Formula  Case  Method  Remark  Net Mo growth per cycle (200 °C) [atoms/nm²]  Net Mo growth per cycle (300 °C) [atoms/nm²]  Net Mo growth per cycle (400 °C) [atoms/nm²]
Mo growth on Mo(110) by thermal ALD, half-cycle A: Mo(CH$_{2}$CHCHCH$_{2}$)$_{3}$, half-cycle B: NH$_{3}$  doses: 10 Pa for 2 s then 100 Pa for 10 s, with 5 s purges  a mean-field microkinetic model on RPBE//rev-vdW-DF2 (worse than guessing on published processes)  this model missed its lab check; the precursor already loosens a ligand as it lands; the model has no sink for the precursor's carbon, so any that stays limits growth; no growth of Mo, with solid C favoured; that may be false, as this functional puts deposition too far uphill  0.00  0.00  0.00